Simulation summary

At the DFT-r2SCAN level, tetragonal magnesium cadmium telluride (Mg$_{2}$Cd$_{3}$Te$_{5}$) [I$\bar{4}$m2, #119] ([100] axis strained uniaxially by +1.6%) shows a lattice parameter c of 32.09 angstrom, a mass per unit volume of 4.882 g/cm³, an average nearest-neighbour interatomic distance of 2.818 angstrom, a distance from cadmium to the closest atom in its first coordination shell of 2.839 angstrom, a longest center-to-vertex distance in the Cd coordination polyhedron of 2.851 angstrom and an average transverse strain of -0.551 %.
According to DFT-HSE06, tetragonal HgNa$_{2}$S$_{4}$Si [I$\bar{4}$2m, #121] ([110] axis strained uniaxially by -1.5%) has an average transverse strain of 0.351 %.
At the PET-MAD-S 1.6 (machine-learned potential) level, tetragonal cesium calcium iodide (Cs$_{2}$CaI$_{4}$) [I4/mmm, #139] (biaxially strained by -0.8% in the (001) plane) shows a strain energy E$_{s}$ of 0.610 meV/atom and a mean in-plane normal stress in the tension-positive convention of -0.242 GPa.
According to PET-OMat-S (machine-learned potential), monoclinic hafnium zirconium molybdenum nitride (HfZr$_{2}$MoN$_{4}$) [P2/m, #10] has a formation energy per atom of -1.42 eV/atom.